r2SCAN+rVV10 predicts that AlRbTe4Th [P2_1/m] has an energy above the hull (EAH) of 30 meV per atom, a crystal binding energy relative to isolated atoms of 4.12 eV per atom, a crystallographic density D_x of 5.59 g cm⁻³ and a formation enthalpy with spin-orbit coupling of -1.125 eV per atom.